Calculated properties

| Compound | Case | Method | Remark | G(reactant complex) − G(separated reactants) at 25 °C [kJ mol⁻¹] | First transition-state free energy referenced to the reactants at infinite separation (silicon–oxygen bond formation, 25 °C) [kJ mol⁻¹] | ΔG(separated reactants → intermediate adduct) at 25 °C [kJ mol⁻¹] | Free energy of the second transition state (Si–O bond breaking and hydrogen transfer) with respect to the isolated reactants at 25 °C [kJ mol⁻¹] | Free energy of the product complex with respect to the isolated reactants at 25 °C [kJ mol⁻¹] |
|---|---|---|---|---|---|---|---|---|
| aqueous-phase scission of the silicon–oxygen bond in Si(OH)$_{2}$F-OSiH$_{3}$ (a molecular model for SiO$_{2}$) by H$_{3}$PO$_{4}$ | associative pathway, 4 additional explicit waters, etchant concentration 1 mol/L | r²SCAN-D4/SMD//B3LYP-D4 | this method missed its lab check | 7.9 | 33.9 | 16.9 | 56.2 | 24.2 |